Task: estimate the transition-state theory on RPBE with r2SCAN+rVV10's prefactor result for a single F adatom on Os(0001) (remark: the same calculation in r2SCAN+rVV10 missed its lab check on barriers).
Answer: surface-diffusion hop rate per path, lowest-barrier direction, 25 °C 1.5e+08 s⁻¹, surface-diffusion hop rate per path, lowest-barrier direction, 100 °C 1.2e+09 s⁻¹, surface-diffusion hop rate per path, lowest-barrier direction, 250 °C 1.3e+10 s⁻¹ and surface-diffusion hop rate per path, lowest-barrier direction, 400 °C 4.9e+10 s⁻¹

Task: estimate the transition-state theory on rev-vdW-DF2 with r2SCAN+rVV10's prefactor result for a single Pt adatom on Si(111), with one F on each top Si atom (remark: the same calculation in r2SCAN+rVV10 missed its lab check on barriers; the adatom is metastable, as it's lower once it enters or rearranges the surface; it lies within the top layers, so is no ordinary adatom; the saddle lies beneath the surface; an idealized termination).
Answer: surface-diffusion hop rate per path, lowest-barrier direction, 25 °C 200000 s⁻¹, surface-diffusion hop rate per path, lowest-barrier direction, 100 °C 5.3e+06 s⁻¹, surface-diffusion hop rate per path, lowest-barrier direction, 250 °C 2.2e+08 s⁻¹ and surface-diffusion hop rate per path, lowest-barrier direction, 400 °C 1.8e+09 s⁻¹

Q: What does transition-state theory on PBEsol give for a lone Mn adatom on 1.5% biaxially compressed Rh(111) (remark: not checked against measurements; only a scale, as the barrier is under 3 kT)?
A: The surface-diffusion hop rate per path, lowest-barrier direction, 250 °C is 1.3e+11 s⁻¹ and the surface-diffusion hop rate per path, lowest-barrier direction, 400 °C is 2.4e+11 s⁻¹.

Task: estimate the transition-state theory on PBEsol with r2SCAN+rVV10's prefactor result for a lone gallium adatom on monolayer WSe2 (remark: the same calculation in r2SCAN+rVV10 missed its lab check on barriers).
Answer: surface-diffusion hop rate per path, lowest-barrier direction, 25 °C 1.7e+09 s⁻¹, surface-diffusion hop rate per path, lowest-barrier direction, 100 °C 6.7e+09 s⁻¹, surface-diffusion hop rate per path, lowest-barrier direction, 250 °C 3.2e+10 s⁻¹ and surface-diffusion hop rate per path, lowest-barrier direction, 400 °C 7.7e+10 s⁻¹

Q: What does transition-state theory on r2SCAN+rVV10 give for a lone Ni adatom on 1.5% biaxially compressed Ta(110) (remark: not checked against measurements)?
A: The surface-diffusion hop rate per path, lowest-barrier direction, 25 °C is 22000 s⁻¹, the surface-diffusion hop rate per path, lowest-barrier direction, 100 °C is 870000 s⁻¹, the surface-diffusion hop rate per path, lowest-barrier direction, 250 °C is 5.6e+07 s⁻¹ and the surface-diffusion hop rate per path, lowest-barrier direction, 400 °C is 5.7e+08 s⁻¹.

Q: What does transition-state theory on rev-vdW-DF2 give for a single Ir adatom on monolayer 1T-ZrS2 (remark: the same calculation in r2SCAN+rVV10 missed its lab check on barriers; the prefactor is assumed, and may be tenfold off)?
A: The surface-diffusion hop rate per path, lowest-barrier direction, 25 °C is 1200 s⁻¹, the surface-diffusion hop rate per path, lowest-barrier direction, 100 °C is 140000 s⁻¹, the surface-diffusion hop rate per path, lowest-barrier direction, 250 °C is 3.2e+07 s⁻¹ and the surface-diffusion hop rate per path, lowest-barrier direction, 400 °C is 7.1e+08 s⁻¹.

Q: What does transition-state theory on RPBE with r2SCAN+rVV10's prefactor give for a tantalum adatom on zinc (0001) (remark: the same calculation in r2SCAN+rVV10 missed its lab check on barriers)?
A: The surface-diffusion hop rate per path, lowest-barrier direction, 25 °C is 4.2e-06 s⁻¹, the surface-diffusion hop rate per path, lowest-barrier direction, 100 °C is 0.018 s⁻¹, the surface-diffusion hop rate per path, lowest-barrier direction, 250 °C is 240 s⁻¹ and the surface-diffusion hop rate per path, lowest-barrier direction, 400 °C is 46000 s⁻¹.

Task: estimate the transition-state theory on PBEsol with r2SCAN+rVV10's prefactor result for a single adatom of W on Cu(100) with one quarter of its top-layer sites taken by Pd (remark: not checked against measurements; functionals disagree on its spin; the added element's arrangement is assumed).
Answer: surface-diffusion hop rate per path, lowest-barrier direction, 25 °C 0.00011 s⁻¹, surface-diffusion hop rate per path, lowest-barrier direction, 100 °C 0.22 s⁻¹, surface-diffusion hop rate per path, lowest-barrier direction, 250 °C 1300 s⁻¹ and surface-diffusion hop rate per path, lowest-barrier direction, 400 °C 160000 s⁻¹

Task: estimate the transition-state theory on r2SCAN+rVV10 result for a single Mg adatom on Mo(211) (remark: this method missed its lab check on barriers; the program warned about an electronic state; the slab's magnetism may be an artefact).
Answer: surface-diffusion hop rate per path, lowest-barrier direction, 25 °C 4.5e+08 s⁻¹, surface-diffusion hop rate per path, lowest-barrier direction, 100 °C 2.7e+09 s⁻¹, surface-diffusion hop rate per path, lowest-barrier direction, 250 °C 2e+10 s⁻¹ and surface-diffusion hop rate per path, lowest-barrier direction, 400 °C 6.2e+10 s⁻¹

Task: estimate the transition-state theory on r2SCAN+rVV10 result for a lone Ru adatom on 3% biaxially compressed Ag(111) (remark: not checked against measurements; only a scale, as the barrier is under 3 kT).
Answer: surface-diffusion hop rate per path, lowest-barrier direction, 25 °C 8.1e+11 s⁻¹, surface-diffusion hop rate per path, lowest-barrier direction, 100 °C 9.3e+11 s⁻¹, surface-diffusion hop rate per path, lowest-barrier direction, 250 °C 1.1e+12 s⁻¹ and surface-diffusion hop rate per path, lowest-barrier direction, 400 °C 1.2e+12 s⁻¹

Task: estimate the transition-state theory on r2SCAN+rVV10 with PBEsol's prefactor result for a bismuth adatom on ruthenium (10-10) (remark: this method missed its lab check on barriers; the slab's magnetism may be an artefact).
Answer: surface-diffusion hop rate per path, lowest-barrier direction, 25 °C 6.2e+06 s⁻¹, surface-diffusion hop rate per path, lowest-barrier direction, 100 °C 8.8e+07 s⁻¹, surface-diffusion hop rate per path, lowest-barrier direction, 250 °C 1.8e+09 s⁻¹ and surface-diffusion hop rate per path, lowest-barrier direction, 400 °C 9.8e+09 s⁻¹

Q: What does transition-state theory on rev-vdW-DF2 with r2SCAN+rVV10's prefactor give for a single Ta adatom on bare CoSi2(111), ending in a Si-Co-Si trilayer (remark: the same calculation in r2SCAN+rVV10 missed its lab check on barriers)?
A: The surface-diffusion hop rate per path, lowest-barrier direction, 25 °C is 7.9e-26 s⁻¹, the surface-diffusion hop rate per path, lowest-barrier direction, 100 °C is 3.1e-18 s⁻¹, the surface-diffusion hop rate per path, lowest-barrier direction, 250 °C is 1.4e-09 s⁻¹ and the surface-diffusion hop rate per path, lowest-barrier direction, 400 °C is 8.8e-05 s⁻¹.